DFT results

With r2SCAN+rVV10, we obtain for the reaction Hf(MeCp)2Me(OMe) → Hf(MeCp)2(OMe)* + Me* (Hf(MeCp)2Me(OMe) = methoxo(methyl)bis(methylcyclopentadienyl)hafnium) at a full inhibitor layer of bis(dimethylamino)dimethylsilane (bound by SiMe2(NMe2)2 → SiC4H12N* + C2H6N*; 1.3 per nm²) on bare W(110) (1.48 nm² cell) (remark: an unconfirmed saddle; the inhibitors move aside, over an unknown barrier) a q_Bader of the reacting W atom at the transition state of 0.13 e, a q_Bader of the reacting Hf atom at the transition state of 2.22 e and a q_Bader of the reacting C atom at the transition state of -0.53 e.